Computed values

| Crystal | Symmetry | System | Functional | Remark | Mass-weighted atomic displacement between the relaxed -1 and -2 charge states [amu^½ Å] | Maximum atomic displacement between charge states -1 and -2 [angstrom] |
|---|---|---|---|---|---|---|
| wurtzite GaN | - | missing Ga atom next to an As atom occupying a N lattice site (v<sub>Ga</sub>–As<sub>N</sub>), net spin 0 μB at charge -1 and 1 μB at charge -2 | HISS | the same atoms are lower as another defect; one charge is never the lowest (negative U) | 3.90 | 0.45 |
| β-Si3N4 | P63/m | Re on Si's site, net spin 0 μB at charge -1 and 1 μB at charge -2, in a metastable form at charge -2 | DD-r2SCAN | one charge is never the lowest (negative U) | 3.49 | 0.23 |